We ran r2SCAN on Mo₂NbO₈ [P3̄m1, trigonal] and found that its formation energy is -2.29 eV per atom.
When Ru₃Nb₂Mg [P4/mmm, tetragonal] is calculated with r2SCAN, the formation energy is -0.36 eV per atom.
We ran r2SCAN on TiTaC2 [R-3m] and found that its formation energy is -0.89 eV per atom.
We ran r2SCAN+U+rVV10 on perovskite MoCaO₃ and found that its formation energy is -2.65 eV per atom. Measurements on it find a formation enthalpy of -299.4 kcal/mol (298 K).